r2SCAN+U gives ZnNi₂O₄ (space group I4₁/a) a per-axis rms displacement of Zn atoms from equilibrium at 298 K of 0.072 Å, a per-axis rms displacement of Ni atoms from equilibrium at 298 K of 0.058 Å and a per-axis rms displacement of O atoms from equilibrium at 298 K of 0.071 Å. r2SCAN meta-GGA gives Cu2ZnSiSe3S (space group Cm) a per-axis rms displacement of Cu atoms from equilibrium at 298 K of 0.126 Å, a per-axis rms displacement of Zn atoms from equilibrium at 298 K of 0.113 Å, a per-axis rms displacement of Si atoms from equilibrium at 298 K of 0.088 Å, a per-axis rms displacement of Se atoms from equilibrium at 298 K of 0.095 Å and a per-axis rms displacement of S atoms from equilibrium at 298 K of 0.095 Å. r2SCAN meta-GGA predicts that eitelite Na₂Mg(CO₃)₂ has a per-axis rms displacement of Na atoms from equilibrium at 298 K of 0.120 Å, a per-axis rms displacement of Mg atoms from equilibrium at 298 K of 0.083 Å, a per-axis rms displacement of C atoms from equilibrium at 298 K of 0.082 Å and a per-axis rms displacement of O atoms from equilibrium at 298 K of 0.105 Å. r2SCAN+U predicts that Mg₁₄CoMnO₁₆ (space group P4/mmm) has a per-axis rms displacement of Mg atoms from equilibrium at 298 K of 0.064 Å, a per-axis rms displacement of Co atoms from equilibrium at 298 K of 0.060 Å, a per-axis rms displacement of Mn atoms from equilibrium at 298 K of 0.062 Å and a per-axis rms displacement of O atoms from equilibrium at 298 K of 0.064 Å.